First-principles data

r2SCAN gives SrMgH$_4$ (space group Cmc2$_1$) a calculated energy gap of 3.20 eV.

WC predicts that ZnSiO$_3$ (space group Pnma) (remark: doubtful: it includes the strain energy of another functional's geometry) has a ΔH$_f$ of -2.18 eV/atom. In the lab, ZnSiO3 (phase not stated) shows a formation enthalpy of -294.6 kcal/mol, or -2.555 eV/atom (298 K).

r²SCAN+SOC gives the (101) surface of Ti5Te4 (space group I4/m) (13.8 Å film) (remark: doubtful: it includes the strain energy of another functional's geometry) a specific surface energy of 1.18 J m-2.

LDA gives BaSrBiF$_2$(100) (space group I4mm) (4.1 Å thick layer) (remark: doubtful) a DOS near E$_F$ (about ±0.2 eV) of 0.491 states/eV per atom.

HSE06 predicts that Ti$_5$Nb$_2$Au (space group I4/mmm) has a DOS near E$_F$ (about ±0.4 eV) of 0.994 states/eV per atom.

PBEsol predicts that an Au$_{\mathrm{Rh}}$ center in RhCo$_2$Ni$_9$ (space group P4/mmm) (1 out of 4) has an a-axis length of 3.511 angstrom, a unit-cell edge length c of 10.49 angstrom, a ⟨d$_{NN}$⟩ (dopant site, 12-fold coordination) of 2.558 angstrom and a relative change in mean atomic volume of 0.568 %.

r²SCAN+rVV10 gives a Va$_{\mathrm{I}}^{0}$ center in K$_2$FeO$_6$I (space group Fm$\bar{3}$m) (calculated in a cell of 40 atoms) (remark: not the ground state; doubtful: the moment doesn't fit the electron count, so bands are partly filled on this k-mesh) a net μ$_{spin}$ per cell of 13.67 Bohr magnetons and a maximum site-projected spin moment of 4.045 Bohr magnetons.

HSE06 predicts that the (110) surface of Pd2P (space group Cmc21) (7.9 Å film) (remark: doubtful: it includes the strain energy of another functional's geometry) has a specific surface energy of 1.10 J m-2.

LDA predicts that a sheet of In3Ga3S2Te4 (space group Cm) (3 layers) has an electron effective mass m* of 0.28 m0.

PBE0 gives GaBiV2O8 (space group P-1) a calculated energy gap of 3.80 eV.

HSE06 gives Cu$_2$ZnBr$_4$ (space group P$\bar{4}$2m) an electron effective mass m* of 0.28 m0.

HSE06 gives the (11-20) surface of PdAu3Sn6 (space group P3m1) (4.5 Å film) a calculated energy gap of 0.00 eV.

SOGGA gives the (110) surface of Cu2HfS3 (space group C2/m) (7.2 Å film) (remark: doubtful: it includes the strain energy of another functional's geometry) a specific surface energy of 0.66 J m-2.

r²SCAN+SOC gives Zr$_2$Ru$_3$PdSi$_3$(110) (space group Amm2) (3.5 Å thick layer) (remark: doubtful: it includes the strain energy of another functional's geometry) a specific surface energy of 2.27 J m-2.

HSE06 gives CsH2I (space group Pmmn) a calculated energy gap of 5.59 eV.

PBEsol+DMFT predicts that Cl substituting for P in Cr6AlP (space group Pm-3) (1 in 4) has a largest lasting magnetic moment of any d shell in the paramagnetic regime of 0.218 Bohr magnetons and a maximum instantaneous local moment of a d shell of 2.007 Bohr magnetons.